We ran GGA-PBEsol on interstitial H in a stack of amorphous Al2O3 between Mo(110) electrodes with 6.2 more O per nm² (3.3 Å inside the electrode from interface 1, 8.9×10¹³ per cm²) (remark: one site in one model; not checked against measurements) and found that its formation energy with EF at the electrode Fermi level, relative to H2 molecules is 0.23 eV. We ran rev-vdW-DF2 on the reaction CH3N(CH2)CH3* → CH3N(CH2)CH2* + H* on Mo(110) and found that its C-H bond length in the transition state (breaking bond) is 1.45 Å, its TS imaginary mode frequency with a frozen slab (absolute value) is 1079 cm-1, its transition-state net Bader charge of the adsorbate is -0.72 e and its zero-point energy correction to the forward activation energy is -0.16 eV. When NH decomposition (NH* → H* + N*) over Ir(111) already covered by 5.8 NH per nm² (1.03 nm² of surface per periodic cell) is calculated with RPBE//rev-vdW-DF2 (remark: not checked against measurements), the ΔrE for separately adsorbed species is 0.00 eV. We ran PBEsol ΔSCF on r²SCAN geometries on an O atom (bonded to 1 Ti at 1.70 Å and 1 Al at 1.84 Å with an angle of 172°; 1.9 Å into the amorphous Al2O3 from the electrode's outer plane) in a stack of TiN(001)/a-Al2O3/TiN(001) stack with 5.2 extra O atoms per nm² (remark: atoms' shifts narrowly missed their lab check; one small model of the interface; the stack has a lower, rebuilt form; the shift's zero is unsure by a few tenths of an eV) and found that its ΔEB(O 1s) relative to the a-Al2O3 average taken 3–5.5 Å from the metal electrode is -1.32 eV, its initial-state component of the O 1s BE shift (vs. mean BE 3–5.5 Å from the metal in a-Al2O3) is 0.13 eV and its final-state contribution to the O 1s core-level shift relative to the mean line in amorphous Al2O3 3 to 5.5 Å from the metal is -1.45 eV.